{"compound": "Zr8N7", "space_group": "C2/m", "method": "r²SCAN", "interband ε2 (0.5 eV)": 105, "interband ε2 (0.75 eV)": 76, "interband ε2 (1 eV)": 57, "interband ε2 (1.25 eV)": 45, "interband ε2 (1.5 eV)": 30, "interband ε2 (2 eV)": 14}
{"compound": "Al2 O1 Si1", "space_group": "I4̄2d", "method": "r²SCAN", "interband ε2 (3 eV)": 14, "interband ε2 (5 eV)": 9.1}
{"compound": "Cu4 Pd3 Pt1", "space_group": "P4/mmm", "method": "r²SCAN", "interband ε2 (0.5 eV)": 36, "interband ε2 (0.75 eV)": 33, "interband ε2 (1 eV)": 31, "interband ε2 (1.25 eV)": 26, "interband ε2 (1.5 eV)": 21, "interband ε2 (2 eV)": 15}
{"compound": "B1 Ga3 Ta5", "space_group": "P6₃/mcm", "method": "r²SCAN", "interband ε2 (3 eV)": 15, "interband ε2 (5 eV)": 12}
{"compound": "Fe1 Ge1 Rh1 Ru1", "space_group": "F4̄3m", "method": "r²SCAN", "interband ε2 (3 eV)": 19, "interband ε2 (5 eV)": 8.2}
{"compound": "Ca4AuBiO", "space_group": "I4mm", "method": "r2SCAN+rVV10", "interband ε2 (3 eV)": 8.0, "interband ε2 (5 eV)": 7.4}
{"compound": "Ta8W2Ru", "space_group": "C2/m", "method": "r²SCAN", "interband ε2 (3 eV)": 18, "interband ε2 (5 eV)": 15}
{"compound": "Al1 Hf5 Ru4", "space_group": "P4/mmm", "method": "r²SCAN", "interband ε2 (3 eV)": 18, "interband ε2 (5 eV)": 13}
{"compound": "Rb2CdGaSb2", "space_group": "Ibam", "method": "r2SCAN+rVV10", "interband ε2 (0.5 eV)": 0.07, "interband ε2 (0.75 eV)": 11, "interband ε2 (1 eV)": 7.1, "interband ε2 (1.25 eV)": 3.3, "interband ε2 (1.5 eV)": 4.3, "interband ε2 (2 eV)": 15}
{"compound": "As3 Cu1 Ir4 La2", "space_group": "P4̄m2", "method": "r²SCAN", "interband ε2 (0.5 eV)": 18, "interband ε2 (0.75 eV)": 20, "interband ε2 (1 eV)": 26, "interband ε2 (1.25 eV)": 26, "interband ε2 (1.5 eV)": 24, "interband ε2 (2 eV)": 20}
{"compound": "Au2 Mg1 Sr2", "space_group": "Immm", "method": "r²SCAN", "interband ε2 (3 eV)": 4.1, "interband ε2 (5 eV)": 3.7}
{"compound": "Au2 In1 Ti1", "space_group": "Fm3̄m", "method": "r²SCAN", "interband ε2 (3 eV)": 15, "interband ε2 (5 eV)": 10}
{"compound": "Nb1 Ni4 Pt1", "space_group": "F4̄3m", "method": "r²SCAN", "interband ε2 (0.5 eV)": 71, "interband ε2 (0.75 eV)": 92, "interband ε2 (1 eV)": 74, "interband ε2 (1.25 eV)": 51, "interband ε2 (1.5 eV)": 45, "interband ε2 (2 eV)": 32}
{"compound": "Al1 Ca1 Y2", "space_group": "P4/mmm", "method": "r²SCAN", "interband ε2 (0.5 eV)": 37, "interband ε2 (0.75 eV)": 40, "interband ε2 (1 eV)": 26, "interband ε2 (1.25 eV)": 24, "interband ε2 (1.5 eV)": 24, "interband ε2 (2 eV)": 15}
{"compound": "Cu2 Sn1 Sr1", "space_group": "R3̄m", "method": "r²SCAN", "interband ε2 (3 eV)": 7.7, "interband ε2 (5 eV)": 4.8}
{"compound": "Ho3 Tl5", "space_group": "Cmcm", "method": "r²SCAN", "interband ε2 (3 eV)": 13, "interband ε2 (5 eV)": 7.2}
{"compound": "La2AuGa", "space_group": "P21/m", "method": "r²SCAN", "interband ε2 (0.5 eV)": 71, "interband ε2 (0.75 eV)": 43, "interband ε2 (1 eV)": 32, "interband ε2 (1.25 eV)": 29, "interband ε2 (1.5 eV)": 22, "interband ε2 (2 eV)": 18}
{"compound": "YbPt3Ga2", "space_group": "P6/mmm", "method": "r²SCAN", "interband ε2 (0.5 eV)": 167, "interband ε2 (0.75 eV)": 52, "interband ε2 (1 eV)": 37, "interband ε2 (1.25 eV)": 26, "interband ε2 (1.5 eV)": 18, "interband ε2 (2 eV)": 12}
{"compound": "Sc2 Sn3", "space_group": "Fdd2", "method": "r²SCAN", "interband ε2 (3 eV)": 18, "interband ε2 (5 eV)": 9.5}
{"compound": "Ba3 C4 Ni1", "space_group": "C2/m", "method": "r²SCAN", "interband ε2 (3 eV)": 4.3, "interband ε2 (5 eV)": 3.9}
{"compound": "As1 Mg1 Pd1", "space_group": "F4̄3m", "method": "r²SCAN", "interband ε2 (0.5 eV)": 4.5, "interband ε2 (0.75 eV)": 15, "interband ε2 (1 eV)": 16, "interband ε2 (1.25 eV)": 8.0, "interband ε2 (1.5 eV)": 4.3, "interband ε2 (2 eV)": 1.6}
{"compound": "Ca2 Li1 Si3", "space_group": "Pnnm", "method": "r²SCAN", "interband ε2 (3 eV)": 13, "interband ε2 (5 eV)": 8.1}
{"compound": "Rh3 Si2 Y1", "space_group": "P6/mmm", "method": "r²SCAN", "interband ε2 (3 eV)": 9.3, "interband ε2 (5 eV)": 6.1}
{"compound": "ThB6", "space_group": "Pm-3m", "method": "r²SCAN", "interband ε2 (3 eV)": 7.0, "interband ε2 (5 eV)": 9.2}